Calculated properties

HSE06+D3 run on AgHgTeI in Pmma finished: calculated Eg = 2.09 eV
r²SCAN+rVV10 run on GaH2InO4(100) slab in P21/m finished: E_vac − E_VBM (semilocal DFT) = 7.70 eV, CBM depth below vacuum (semi-local functional) = 4.35 eV
DFT-r2SCAN run on ScNb2N3 in C2/m (remark: 100% if the elements aren't told apart) finished: proportion of the equilibrium particle surface occupied by the dominant facet type = 67 %
r²SCAN+rVV10 run on Th3Tl5 in Cmcm, (111) surface, another cut finished: γ_surf = 1.13 J m⁻²